First-principles data

AlN in P6_3mc, wurtzite phase, under pure shear stress on the (10-11) plane in the [-12-10] direction
functional: r2SCAN
shortest interatomic distance d(Al–N) at the highest stress for pairs that were neighbours before straining: 1.85 angstrom
longest Al-N distance at maximum stress among pairs that are neighbours in the undeformed lattice: 1.96 angstrom

Al on free-standing 1L h-BN with an H-passivated single-ring hexavacancy, one H on each of its 6 edge atoms, transition state for permeation through the layer
functional: r²SCAN+rVV10
distance of closest approach between Al and N atoms: 2.32 angstrom
E_def of the sheet: 1.84 eV

gaseous AlH2(Me-amd), Me-amd: N,N'-dimethylacetamidinate
functional: PBE0-D3(BJ)
shortest Al-N distance from centre to ligand: 1.928 angstrom
maximum Al-N bond length (center to ligand): 1.931 angstrom
aluminum-hydrogen bond length (central atom to ligand atom): 1.593 angstrom
IAO charge on the central Al: 0.83 e
Bader charge on the central Al: 2.34 e